- ordered Ga₁.₅Al₀.₅O₃ (space group Cm), (001) biaxial strain, ε = +1%: DFT-PBE CBM effective mass 0.26 m₀
- Al₇N₈Y (space group P4/mmm): DFT-PBEsol (remark: doubtful: the gap is so narrow that the bands may be inverted) CBM effective mass 0.10 m₀
- CdMgO₆Pb₂ (space group R3): DFT-PBE (remark: doubtful: the gap is so narrow that the bands may be inverted) CBM effective mass 0.12 m₀
- Al₃B₄N₇ (space group Cm), at 2 GPa: vdW-DF-C09 CBM effective mass 0.56 m₀
- GeO₈SiSn₂ (space group Pm), (001) biaxial strain, ε = +0.75%: revTPSS CBM effective mass 0.22 m₀
- CaO₆SrTi₂ (space group Amm2), (001) biaxial strain, ε = -2%: DFT-r2SCAN CBM effective mass 0.66 m₀
- sodium chromite (space group C2/m): DFT-PBEsol CBM effective mass 1.59 m₀
- Al₅As₂P₂Sb (space group I-4m2): DFT-PBEsol (remark: doubtful) CBM effective mass 0.43 m₀
- lithium tetrabromopalladate(II) (space group P4/mmm): DFT-PBE CBM effective mass 0.62 m₀
- AlIn₂P₃ (space group I-4m2): DFT-PBE CBM effective mass 0.10 m₀
- La₅O₉Y (space group P3m1): DFT-PBE (remark: doubtful) CBM effective mass 1.94 m₀
- H₂KO₃PS (space group Cm), biaxially strained by +1% in the (010) plane, cell otherwise fixed: DFT-PBEsol CBM effective mass 0.45 m₀